Computed values

Hole-type charge carriers in strontium zirconium trioxide (Pnma) was studied in HSE06 + spin-orbit coupling, where its thermoelectric power at 900 K and a carrier density of 1e+18 cm⁻³ equals 899 uV/K, its thermoelectric power at 900 K and a carrier density of 1e+19 cm⁻³ equals 701 uV/K, its thermoelectric power at 900 K and a carrier density of 1e+20 cm⁻³ equals 503 uV/K and its thermoelectric power at 900 K and a carrier density of 1e+21 cm⁻³ equals 305 uV/K.
Within r2SCAN+U, VP₂O₇ (Fdd2) (at 300 K) is found to have a 50% quantile of the κL-weighted phonon frequency distribution of 73 cm^-1 and a 90% quantile of the κL-weighted phonon frequency distribution of 434 cm^-1.
Within r2SCAN+U, V₂CrAlO₆ (R3) is found to have a specific heat at constant volume at 298 K of 0.644 J/(g K).
Within HSE06 + spin-orbit coupling, hole-type charge carriers in IrSbS (Pca2₁) is found to have a thermoelectric power at 600 K and a carrier density of 1e+18 cm⁻³ of 718 uV/K, a thermoelectric power at 600 K and a carrier density of 1e+19 cm⁻³ of 520 uV/K, a thermoelectric power at 600 K and a carrier density of 1e+20 cm⁻³ of 324 uV/K and a thermoelectric power at 600 K and a carrier density of 1e+21 cm⁻³ of 141 uV/K.